Within rev-vdW-DF2, Al(EtCp)Cl adsorbed on Al-terminated Ni2Al3(10-11) is found to have a Δφ on adsorption at 1.21 nm² per adsorbate of 0.11 eV and a highest harmonic wavenumber of the adsorbate of 3065 cm-1.

Within rev-vdW-DF2, Al(N(CH3)2)2 on the Al termination of NiAl(100) is found to have a Δφ on adsorption at 1.0 nm² per adsorbate of -1.00 eV and a highest harmonic wavenumber of the adsorbate of 2999 cm-1.

Ru(cyclo[C(C(CH3)2)CHCHC(CH3)CHCH])(chd) adsorbed on Ru(10-11) (chd: 1,3-cyclohexadiene) was studied in rev-vdW-DF2 (remark: an adsorbate's ring lies on the surface, and has nearly left its metal), where its Δφ on adsorption at 1.59 nm² per adsorbate equals -1.21 eV.